With HSE, we obtain for diffusion of interstitial Sn in 4H-carborundum (P6_3mc) (path: the lowest for long-range travel within one plane, charge +2) (remark: not checked against measurements) a migration barrier of 3.78 eV.
Calculations on In on the Mo site (In_Mo) in 2H-molybdenum(IV) telluride (P6_3/mmc) with HSE (remark: not checked against measurements) yield a zero phonon line (electron capture at charge 0) of 0.72 eV, a relaxation energy (electron capture at charge 0) of 0.10 eV, a mean phonon energy (electron capture at charge 0) of 15 meV, a lower bound on the Huang Rhys factor (electron capture at charge 0) of 6.5, a classical barrier to nonradiative capture (electron capture at charge 0) of 0.96 eV and an emission peak if radiative (electron capture at charge 0) of 0.62 eV.
With ωB97M-V/SMD//B3LYP-D4, we obtain for the aqueous cleavage of the Si-O bond of Si(OH)-O at a corner of the prism Si6O9, on the edge between its two triangles, whose other corners bear H (a cluster model of SiO2) by F⁻ (3 further explicit waters, etchant at 1 mol/L, associative path) (remark: this method missed its lab check) a gas-phase electronic part of the Gibbs energy barrier at 25 °C of -116.2 kJ/mol, a continuum solvation part of the Gibbs energy barrier at 25 °C of 97.5 kJ/mol, a zero-point part of the Gibbs energy barrier at 25 °C of 14.6 kJ/mol, a thermal enthalpy part of the Gibbs energy barrier at 25 °C of -4.7 kJ/mol and an entropic (-TΔS) part of the Gibbs energy barrier at 25 °C of 67.8 kJ/mol.
Calculations on AlHBr2* dissociation to AlHBr* + Br* at the (110) surface of molybdenum with harmonic transition-state theory on RPBE//rev-vdW-DF2 (remark: a bond is so stretched that an adsorbate may be little more than its pieces; the saddle is mainly another motion than the bond's breaking) yield a log10 of the backward rate constant in s⁻¹ (300 °C, per site at unit coverages) of 8.1.
With LAK on r²SCAN geometries, we obtain for an O atom (bonded to 1 In, 2 Ga and 1 Zn; to 1 In and 2 Ga without the defect; 2.86 Å from the defect) at interstitial H (charge -1; as H on metal; nearest metals Ga at 1.5 Å, Ga at 3.2 Å and In at 4.0 Å) in InGaZnO4 (amorphous, low density, 4.75 g/cm³) (remark: such values missed their lab check; a learned potential made the glass; usually not the lowest form at this charge) a quadrupole coupling C_Q of ¹⁷O of 1.68 MHz.
With scalar-relativistic r²SCAN, we obtain for the isolated neutral He–Cs diatomic system (lowest electronic state found, classical scattering by the repulsive part of the potential, by centre-of-mass energy) (remark: not checked against measurements) a momentum-transfer cross section (at 100 eV) of 2.06 Å², a momentum-transfer cross section (at 300 eV) of 1.01 Å², a momentum-transfer cross section (at 1000 eV) of 0.392 Å² and a momentum-transfer cross section (at 3000 eV) of 0.146 Å².
Calculations on a Li interstitial adjacent to a Si-site vacancy (Li_i–V_Si) in alpha-quartz silicon dioxide (P3_221) (charge -2, spin 1/2, about C1 symmetry, nucleus: Si with 4 O at 1.61 to 1.62 Å, 4.21 Å from the atom with the most spin) with HSE (remark: HSE06, which gave the structure, may spread the hole too far) yield a net spin on the atom (in its Voronoi cell) of 0.001 electrons and a net p spin on the atom (in its PAW sphere) of 0.001 electrons.
Calculations on the gas-phase reaction AlCpMe2 → AlMe2 + Cp with PBE0-D3(BJ) (remark: not checked against measurements) yield a bond dissociation enthalpy at 298 K of 326.5 kJ/mol and a reaction entropy at 298 K and 1 bar of 183 J/(mol K).
With PBEsol + defect scattering theory, we obtain for Ti on W's site in W (Im-3m) (remark: spin-orbit coupling would change it) a residual resistivity in the dilute limit of 0.978 μΩ cm per at.%.
Calculations on the aqueous cleavage of the Si-H bond of Si(OH)-H on an edge of a ten-atom cage cut from silicon and capped with H, as on a (100) face (a cluster model of silicon) by water (3 further explicit waters, in pure water, associative path) with r²SCAN-D4/SMD//B3LYP-D4 (remark: this method missed its lab check; the change with temperature is unreliable) yield a log10 of the Eyring rate per bond in s⁻¹ (80 °C, in pure water) of -1.2 and a log10 of the Eyring rate per bond in s⁻¹ (160 °C, in pure water) of -0.3.
Calculations on an Al atom (bonded to 4 O at 1.74 to 1.81 Å; 3.0 Å from the defect's centre; 1.3 Å into the amorphous Al2O3 from the interface) at an O vacancy (charge +2; 2.0 Å into the amorphous Al2O3 from the interface) in a stack of amorphous Al2O3/amorphous InGaZnO4 heterostructure with r²SCAN ΔSCF on HSE06 geometries (remark: atoms' shifts narrowly missed their lab check; one small model of the interface; includes a wider rearrangement of the stack; the frozen core made Al's shifts 12% off in test molecules; not converged with the cell's size) yield a core-level Al 2p binding-energy shift (relative to the mean line inside the amorphous Al2O3 without the defect) of 0.54 eV.
With LC-ωPBE-D3(BJ)/SMD//B3LYP-D4, we obtain for the aqueous-phase reaction of SiF(OSiH3)3 with H3PO4 to form SiF(OSiH3)2(OP(O)(OH)2) and SiH3(OH) (undissociated molecules at 1 mol/L in pure water, no explicit solvent) (remark: checked against only a few measurements) a Gibbs energy of reaction at 25 °C of 13.8 kJ/mol.
With ωB97M-V//ωB97X-D3(BJ), we obtain for the gas-phase dissociative ionization e⁻ + GaMe2(CH2tBu) → GaMe(CH2tBu)⁺ + CH3 + 2 e⁻ (remark: not checked against measurements) a thermochemical threshold energy at 0 K of 8.81 eV.
Calculations on a Zn atom (neighbours O at 1.90, 1.92, 1.96 and 2.40 Å; nearest metal Ga at 2.96 Å; 4.17 Å from the defect) at an O vacancy holding one H (charge 0; as H on metal; the missing O was bonded to 2 Ga and 1 Zn; nearest metals Ga at 1.8 Å, Zn at 2.0 Å, Ga at 2.4 Å, Zn at 2.5 Å and Zn at 3.1 Å) in a-InGaZnO (In:Ga:Zn = 1:3:6) with HSE06 on r²SCAN geometries (remark: a learned potential made the glass; it may ionize in a larger cell; this form is never the stable one in HSE06) yield a net s spin on the atom (in its PAW sphere) of 0.003 electrons, a net p spin on the atom (in its PAW sphere) of 0.003 electrons and a net d spin on the atom (in its PAW sphere) of 0.001 electrons.
Calculations on the gas-phase abstraction Ru(dmbd)(CO)3 + NH2 → Ru(CH3C(CH2)C(CH2)CH2)(CO)3 + NH3 (dmbd: 2,3-dimethylbutadiene) with ωB97X-D3(BJ) yield a C-H distance (reacting bond in the first reactant) of 1.10 Å, a C-H Mayer bond order (reacting bond in the first reactant) of 0.96, a Hirshfeld charge on the Ru in the first reactant of 0.29 e and a Hirshfeld charge on the C at the reaction site in the first reactant of -0.11 e.
With LC-ωPBE-D3(BJ)/SMD//B3LYP-D4, we obtain for the aqueous cleavage of the Si-Si bond of SiH2(SiH3)-SiH3 (a cluster model of silicon) by HO2⁻ (keeping its O-O bond) (3 further explicit waters, etchant at 1 mol/L, associative path) (remark: this method missed its lab check; in ωB97M-V/SMD it lies below a neighboring minimum, so is no barrier from that side) a Gibbs energy of the third transition state relative to the separated reactants (H transfer, 25 °C) of 69.4 kJ/mol.
Calculations on an unsupported 8-cation-layer ZrO2 (100) slab cleaved from the cubic Fm-3m phase (bare, held to its symmetry) with r²SCAN on r²SCAN+rVV10 geometries (remark: not checked against measurements; keeps its phase only while its symmetry is held) yield a surface energy (mean of both faces) of 2.42 J/m², an energy relative to the bulk monoclinic (P21/c) phase of 654.5 meV per cation and a magnitude of the difference between its faces' vacuum levels of 0.00 eV.
With PBE0-D3(BJ), we obtain for gaseous Si(NCO)(OMe)3 a dipole moment of 0.87 D, a HOMO energy of -8.44 eV, a calculated HOMO-LUMO gap of 8.16 eV, a zero-point energy of 376.3 kJ/mol, a standard entropy at 298 K of 498 J/(mol K) and a harmonic wavenumber of the strongest infrared band of 2415 cm-1.
With HSE06 on r²SCAN+rVV10 geometries, we obtain for baddeleyite-type TiO2 with 2 Zr for Ti in 8 formula units (one quasi-random cell, stress-free, space group P1) (remark: not checked against measurements; the baddeleyite-type cell's phonons weren't tested) a calculated band gap of 4.05 eV.
Calculations on an In atom (bonded to 5 O; 2.93 Å from the defect) at an O vacancy (charge 0; the missing O was bonded to 2 In and 2 Zn; nearest metals Zn at 1.8 Å, In at 1.9 Å, Zn at 2.2 Å, In at 2.5 Å and In at 2.9 Å) in a-InGaZnO (In:Ga:Zn = 2:1:2) with r²SCAN (remark: not checked against measurements; a learned potential made the glass; it may ionize in a larger cell; with the core hole its sign may differ) yield an initial-state In 1s binding-energy shift (relative to its element's mean in the defect-free film) of 0.21 eV and an initial-state In 1s binding-energy shift (relative to the same atom without the defect) of 0.23 eV.
With ωB97M-V//ωB97X-D3(BJ), we obtain for the gas-phase WOCl4 + Al(CH3)3 ligand-exchange product complex before dissociation into WO(CH3)Cl3 and Al(CH3)2Cl (singlet) (remark: not checked against measurements) an enthalpy at 298 K relative to the separated reactants of -150.1 kJ/mol.
With rev-vdW-DF2, we obtain for the reaction CHC* → CH* + C* on Ni/Si-terminated NiSi(010) (axes b < a < c) (remark: not checked against measurements) a reaction energy (each species adsorbed separately) of -0.16 eV.
With r²SCAN ΔSCF on r²SCAN+rVV10 geometries, we obtain for an F atom (in C4F5; bonded to C; F-C 1.36 Å) of reacted hexafluorobutadiene (split into C4F5 (on Si) and F (on Si)) on (2×1)-reconstructed Si(100) surface with each dimer atom capped by one H (coverage 0.85 per nm²) (remark: its lab check passed, but had no case like this; other products may be lower) a core-level F 1s binding energy (from the vacuum level of the adsorbate-free surface, calibrated to one measured line) of 691.79 eV.
Calculations on 2H-MoS2 (P63/mmc) with Nb on 4.17% of the Mo sites (7.7×10²⁰ cm⁻³) (bulk layered crystal, periodic array of neutral dopants, at the undoped r2SCAN+rVV10 lattice, no spin-orbit coupling) with LAK on r²SCAN+rVV10 geometries (remark: not checked against measurements) yield a shift of the valence band edge on doping (aligned at the host's cores) of 0.080 eV, a spectral weight kept by the valence band edge of 96 %, a share of the valence band edge on Nb of 2.7 %, a shift of the conduction band edge on doping (aligned at the host's cores) of 0.034 eV, a spectral weight kept by the conduction band edge of 97 % and a share of the conduction band edge on Nb of 0.4 %.